DFT results

Within HISS, Si on Ga's site with added H near the interface of Si3N4 on the polar faces of Al0.25Ga0.75N (3.2 Å into the Al0.25Ga0.75N from interface 1, the metal face, (0001), of Al0.25Ga0.75N against Si3N4) (remark: one site in one model; shallow levels aren't counted; the passivant doesn't stay bonded at the defect; its depth differs with its charge) is found to have a stable charge state at the VBM of Al0.25Ga0.75N of 2 e and a lowest-energy charge state with the Fermi level at the Al0.25Ga0.75N CBM of 0.00 e.
an O vacancy with 2 N in place of 2 O beside it near the interface of Al2O3 on Al0.25Ga0.75N(0001) (0.8 Å into the amorphous Al2O3 from interface 1, the Ga face, (0001), of Al0.25Ga0.75N against Al2O3) was studied in hybrid DFT (HSE06) (remark: one site in one model; shallow levels aren't counted), where its stable charge state at the VBM of Al0.25Ga0.75N equals 4 e and its lowest-energy charge state with the Fermi level at the Al0.25Ga0.75N CBM equals -2 e.